Computed values

Calculations on Al1 O6 Pb1 Sr1 Ta1 in F-43m with vdW-DF2 (remark: doubtful: the cell and its end members may not have kept one structure) yield an energy of mixing from Sr2AlTaO6 and Pb2AlTaO6 in the Fm-3m structure of 0.363 meV/atom.